Simulation summary

Within r²SCAN+rVV10, the reaction O-Hf(C5H5)(NMe2)2* + H2O → O-Hf(C5H5)(NMe2)(OH)* + HNMe2 (co-reactant's ligand exchange; following O-H* + HfCp(NMe2)3 → O-Hf(C5H5)(NMe2)2* + HNMe2; the grafted Hf is bonded to two O of the surface) on amorphous InGaZnO₄ with an areal OH density of 6.9 groups/nm² (lateral cell area of 1.16 nm²) (remark: one patch of a glass that a learned potential made; the saddle may be that of another motion) is found to have a ΔE_ZPE of the intrinsic activation barrier (adsorbed state → TS) of -0.08 eV and a ZPE correction to the transition state energy, referenced to the separated reactants of 0.04 eV.
Helium trapped by the cobalt vacancy in CoSi in P2₁3 (He coordinated by 7 Si and 6 Co, vacancy formation energy included, He referenced to He gas and removed Co to elemental Co) was studied in r²SCAN+rVV10 on rescaled r²SCAN geometries (remark: not checked against measurements), where its solution energy without ZPE correction equals 3.52 eV and its impurity solution energy after r2SCAN zero-point correction equals 3.65 eV.
Within r2SCAN, an O atom (bonded to 2 Ga and 2 Zn; to 2 Ga and 1 Zn without the defect; 2.91 Å from the defect) at an O vacancy holding two H (charge +2; as one H on metal and a hydroxyl; the missing O was bonded to 2 Ga and 1 Zn; nearest metals Ga at 1.5 Å, Zn at 2.4 Å, Ga at 2.5 Å, Zn at 3.1 Å and Zn at 3.3 Å) in a-Ga-Zn-O (cation ratio Ga:Zn = 1:1) (remark: not checked against measurements; a learned potential made the glass; without the cell's charged background, about 0.2 eV higher per unit of positive charge; with the core hole its sign may differ) is found to have an O 1s binding energy shift without final-state effects, relative to the O average in the defect-free film of 0.22 eV and an initial-state O 1s core-level binding energy shift relative to the same atom in the defect-free structure of 0.67 eV.
Ir on Al's site in Ga3AlP4 in P-43m (an ordered alloy) was studied in HSE06 (remark: a lower state may be missing; a charge may not be stable), where its ZPL position for electron capture by a center of charge +1 equals 1.27 eV, its dFC (electron capture, initial charge state +1) equals 0.22 eV, its average phonon energy ⟨ħω⟩ for electron trapping at a defect of charge +1 equals 28 meV, its lower-bound Huang-Rhys factor for capture of an electron by the defect with charge +1 equals 7.9, its configuration-coordinate crossing-point barrier for electron capture by the +1 charge state equals 1.22 eV and its emission peak energy for radiative electron capture in charge state +1 equals 1.04 eV.
The Zr_Al–Zr_Al pair in wurtzite AlN (charge +1, spin 1/2, about Cs symmetry, nucleus: Al with 4 N at 1.88 to 1.89 Å, 5.33 Å from the atom with the most spin) was studied in DD-PBE0 on HSE06 geometries (remark: the isotropic part lacks core polarization), where its isotropic hyperfine parameter a for ²⁷Al equals 11.6 MHz and its axial part b of the aluminum-27 hyperfine interaction (A∥ = A_iso + 2b) equals 0.61 MHz.
Within rev-vdW-DF2, TiN(100) with one Ti at 2.2 Å depth replaced by Si (remark: this method missed its lab check on pure metals; run without spin, though it may be magnetic; reference state: run without spin, though it may be magnetic) is found to have an E_segr from a like site at 4.2 Å depth to this site (negative if exothermic) of 0.15 eV.
Within harmonic transition-state theory on r²SCAN+rVV10//rev-vdW-DF2, the AlCl₂–Cl bond-breaking step AlCl₃* → AlCl₂* + Cl* on Al-terminated Al₃Ta(110) with 3.6 N(CH₃)₂ nm⁻² preadsorbed (lateral cell area: 1.4 nm²) (remark: the same calculation in rev-vdW-DF2 missed its lab check on clean surfaces' barriers; no saddle, and the path may rise further; may be too fast, as any rise to the separated fragments isn't counted) is found to have a log10 of the rate constant of the forward reaction in s⁻¹ at 200 °C of 2.5, a log10 of the rate constant of the forward reaction in s⁻¹ at 300 °C of 4.2, a log10 of the rate constant of the forward reaction in s⁻¹ at 400 °C of 5.5 and a log10 γ (reaction probability per gas-phase collision with the surface, no blocking by the layer, 300 °C) of 0.0.
Within r²SCAN with HSE06 band edges, Al_Sr in Aurivillius-phase SrBi₂Ta₂O₉ in Cmc2₁ (best-case growth conditions for incorporation, μ_Al = -4.91 eV and μ_Sr = -5.01 eV with the elemental standard states as zero) (remark: not checked against measurements) is found to have a formation energy in the +1 charge state with the Fermi level at the valence band maximum of -0.13 eV and a formation energy with the Fermi level at midgap of 1.76 eV.
The Li_Ga–Hᵢ pair in β-Ga₂O₃ (Ga sublattice position coordinated by 4 O atoms, mean separation 1.84 Å, total spin magnetization 2 μB (charge state +1), 1 μB (charge state 0)) was studied in HSE06, where its configuration coordinate displacement ΔQ for the +1/0 transition equals 2.34 amu^½ Å and its largest atomic displacement between the +1 and 0 charge states equals 0.24 Å.
Within r2SCAN, an O atom (neighbours Ga at 1.85 Å (which has 4 O), Ga at 1.88 Å (4 O), Zn at 1.96 Å (4 O); 3.54 Å from the defect) at an O vacancy (charge 0; the missing O was bonded to 1 Ga and 3 Zn; nearest metals Zn at 1.2 Å, Ga at 1.4 Å, Zn at 3.0 Å, Zn at 3.2 Å and Ga at 3.2 Å) in amorphous indium gallium zinc oxide with an atomic ratio of In:Ga:Zn = 1:3:2 (remark: such values missed their lab check; a learned potential made the glass; includes a lasting rearrangement of the glass) is found to have a C_Q(¹⁷O) of 4.95 MHz and a quadrupole asymmetry parameter η of 0.21.
inward diffusion of N at the Al-terminated (110) surface of the γ phase of TiAl (indices of the four-atom cell, the most weakly bound atom of an adsorbed layer of 4.4 N atoms/nm² (3 per cell), with the others left on the surface, from its most stable site up to 2.15 Å deep to that 2.15 to 5 Å deep) was studied in RPBE + harmonic transition-state theory on rescaled rev-vdW-DF2 geometries and vibrations (remark: not checked against measurements; the shallow and deep sites lie at nearly one depth), where its log10 of the rate coefficient in 1/s at 200 °C equals -8.1, its log10 of the rate coefficient in 1/s at 300 °C equals -4.4 and its log10 of the rate coefficient in 1/s at 400 °C equals -1.8.
Within rev-vdW-DF2, subsurface O interstitial in Ni-terminated δ-Ni₂Si(100) (cell axes with b < a < c, 1.9 O/nm², most stable site within the top 2.15 Å) (remark: this method missed its lab check on pure metals; the clean slab may be magnetic; a whole plane shifted sideways, so it may depend on the slab's size) is found to have an E_abs (O reference: H₂O(g) − H₂(g), exothermic if < 0) of 1.96 eV.